We ran MACE-MPA-0 (machine-learned potential) on Ga2Al3P5 (space group R3m) (at 2 GPa) and found that its volume is 20.3 Å³/atom.
When ScHfPtZn (space group #99) is calculated with GGA-PBEsol, the shear modulus (Hill average) is 52.63 GPa, the Young's modulus (Hill average) is 138.6 GPa, the elastic constant C11 is 173.3 GPa, the elastic constant C12 is 111.2 GPa, the elastic constant C13 is 97.71 GPa and the elastic constant C33 is 172.4 GPa.
We ran PET-OMAD-S (machine-learned potential) on YGe2 (space group #139) and found that its formation energy is -0.46 eV/atom.
When ordered Hg0.75Zn0.25Se0.25Te0.75 (space group #25) ((001) in-plane biaxial strain of +2.4%, no out-of-plane cell relaxation) is calculated with Stillinger-Weber (force field), the lowest optical phonon at the zone centre (negative if imaginary) is 40.86 cm⁻¹.
We ran MS-B86bl on Co7Ga (space group #225) and found that its density of states within about 0.2 eV of the Fermi level is 0.675 states/eV per atom, its spin polarisation near the Fermi level is -43.35 % and its largest spin moment on one atom is 1.626 μB.
We ran LDA on MnSF (space group #156) (remark: not the ground state) and found that its magnetic moment is 1.33 μB/atom.
We ran HSE on In2AlAs2Sb (space group #156) and found that its shear modulus (Hill average) is 30.04 GPa, its Young's modulus (Hill average) is 76.39 GPa, its elastic constant C11 is 98.86 GPa, its elastic constant C12 is 35.05 GPa, its elastic constant C13 is 30.57 GPa and its elastic constant C33 is 112.0 GPa.
When RbAu3S2 (space group #164) is calculated with HSE, the density is 6.681 g/cm³, the mean distance to the nearest neighbour is 2.574 Å, the lattice constant a is 6.255 Å and the lattice constant c is 5.432 Å.
We ran GGA-PBEsol on YRhTe (space group #216) (biaxial ε_∥ = -1.6%, (111) plane) and found that its energy relative to the unstrained cell is 6.871 meV/atom and its mean in-plane stress, positive in tension is -3.091 GPa.
When Ca6S5Se (space group #12) (-1% [100] uniaxial strain) is calculated with r²SCAN, the lattice constant a is 6.956 Å, the lattice constant b is 12.19 Å, the lattice constant c is 7.040 Å, the density is 2.829 g/cm³, the mean distance to the nearest neighbour is 2.833 Å and the shortest distance from Ca to its first shell of neighbours is 2.808 Å.
When ordered Cd0.75Zn0.25S (space group #215) (pressurized to 3 GPa) is calculated with GGA-PBEsol, the volume is 22.3 Å³/atom.
We ran GGA-PBEsol on CdRh2Al (space group Fm-3m) and found that its lowest optical phonon at the zone centre (negative if imaginary) is 176.7 cm⁻¹.